DFT results

In2SeS, sheet | DFT-r2SCAN | m_e*: 0.23 m_0
Sr2MgH6 (P-3m1) | DFT-r2SCAN (remark: doubtful) | m_e*: 0.42 m_0
CrSiO3 (Pmma), using the ZnSiO3 cell parameters | SOGGA | m_e*: 0.60 m_0
C6H7NO3 (P21/m) | SG4 | m_e*: 3.07 m_0